DFT results

CdHg2STe2 [Imm2], (100) surface, 6.7 Å film by r²SCAN → ionization potential (IP) 5.2 eV
KLuO2 [P63/mmc], (11-20) surface, 8.4 Å film by PBEsol → ionization potential (IP) 3.0 eV
Al4 In1 N5(100) surface [#82], film thickness 14.2 Å by LDA → ionization potential (IP) 6.1 eV
Co1 H6 Li1 Na2, (110)-cut slab, film thickness ~7 Å by PBEsol → ionization potential (IP) 4.3 eV
Hf2 Mg1 O5(001) surface [#63], film thickness 10.4 Å by LDA → ionization potential (IP) 5.7 eV
ZnCN2 [I-42d], (110) surface, 9.3 Å film by r²SCAN+D3(BJ) → ionization potential (IP) 6.3 eV
RbLi2F3 [I4/mmm], (100) surface, 5.8 Å film by r²SCAN → ionization potential (IP) 7.1 eV
Al2 Ga1 P1 Sb2(100) surface [#44], film thickness 4.2 Å by N12-SX → ionization potential (IP) 5.6 eV
Cr1 Li2 Na1 O4(100) surface [#121], film thickness 12.5 Å by r²SCAN → ionization potential (IP) 4.8 eV
Ge4S2SeTe [R3m], (11-20) surface, 3.9 Å film by HSEsol → ionization potential (IP) 5.4 eV
Ag1 La1 Pb1(11-20) surface [#186], film thickness 4.9 Å by PBEsol → ionization potential (IP) 3.8 eV
At2 Pb1 [#166], ultrathin sheet, layer count 2 by LDA → ionization potential (IP) 6.0 eV